Simulation summary

## YMgRh4 (space group F-43m, cubic)
DFT (r2SCAN) results
colour CIELAB (L*): 86
colour CIELAB (a*): 2
colour CIELAB (b*): 2
colour CIELAB (C*): 3

## PtAg2Au2 (space group P-1, triclinic)
DFT (r2SCAN) results
volume: 16.9 Å³ per atom